[HSE06+D3(BJ)] C8H6N2O2Te4 (P-1): N(E) within ~0.4 eV of EF = 0.069 states/eV per atom
[TM] Zr2SeS (C2/c): N(E) within ~0.4 eV of EF = 0.602 states/eV per atom
[PET-OMat-S (machine-learned potential)] B2 NiAl: bulk modulus B = 158 GPa [observed: bulk modulus 166 GPa]
[PET-OMat-S+D3(BJ) (machine-learned potential)] Mg2SbP3 (Cmc2_1): GH = 22.27 GPa, Hill-averaged Young's modulus = 59.17 GPa, Poisson's ratio (Hill) = 0.329, aggregate compressional wave velocity VP = 5.414 km/s, transverse acoustic velocity vT in polycrystalline form = 2.735 km/s, Debye temperature from elastic wave velocities = 314.4 K
[HSE12] BaMn2Al2 (I4/mmm), lattice fixed to that of BaMn2Sn2: calculated bandgap = 0.00 eV
[MACE-MPA-0 (machine-learned potential)] Sr2SiH8 (C2/m): softest optical mode frequency at q = 0 (negative if unstable) = 95.67 cm-1
[hybrid DFT (HSE06)] HfW2 (P6_3/mmc): N(E) within ~0.4 eV of EF = 0.355 states/eV per atom, GH = 104.0 GPa, Hill-averaged Young's modulus = 272.0 GPa, elastic stiffness coefficient c11 = 396.0 GPa, elastic stiffness coefficient c12 = 159.0 GPa, elastic stiffness coefficient c13 = 158.6 GPa
[DFT-PBEsol] HfTi2GeO8 (Cmmm): Debye temperature from elastic wave velocities = 645.0 K
[PET-OMAD-S (machine-learned potential)] Ge3Si3N8 (P-6): bulk modulus B = 204 GPa
[DFT (r2SCAN)] La2FeIr4Sn3 (P-4m2), on the lattice of La2FeIr4Ge3: elastic stiffness coefficient c13 = 227.4 GPa, elastic stiffness coefficient c33 = 336.7 GPa, elastic stiffness coefficient c44 = 47.15 GPa, maximum spin magnetic moment on a single atom = 2.953 μB, Poisson's ratio (Hill) = 0.407, aggregate compressional wave velocity VP = 4.850 km/s
[MACE-MPA-0 (machine-learned potential)] PbSbAsO6 (P312): cell volume per atom = 14.3 Å^3/atom
[DFT-PBEsol] Fe6Co3PdNi2 (P4/mmm): elastic stiffness coefficient c13 = 199.9 GPa, elastic stiffness coefficient c33 = 264.5 GPa, elastic stiffness coefficient c44 = 118.6 GPa, maximum spin magnetic moment on a single atom = 2.808 μB, Poisson's ratio (Hill) = 0.347, aggregate compressional wave velocity VP = 5.732 km/s